AuAl2 [Fm-3m, no. 225], decohesion between adjacent (100) planes, fluorite phase, cleavage between atomic layers spaced by 1.50 Å, one face ending in aluminum and the other in gold
functional: r2SCAN
normal traction Tn at rigid opening δ = 1.05 Å: 18.4 GPa
normal traction Tn at rigid opening δ = 1.4 Å: 15.0 GPa
normal traction Tn at rigid opening δ = 1.9 Å: 8.64 GPa
normal traction Tn at rigid opening δ = 2.6 Å: 3.46 GPa
normal traction Tn at rigid opening δ = 3.6 Å: 0.87 GPa